As measured, SnS2 (CdI2 type (C6), P-3m1) has a smallest direct gap of 2.88 eV (direct transition, optical absorption). According to GLLB-SC, 4H-SnS2 in P63mc has a calculated E$_g$ (direct) of 2.427 eV.
According to SevenNet-l3i5 (machine-learned potential), B2 ScCd in Pm-3m has a B$_0$ of 61 GPa.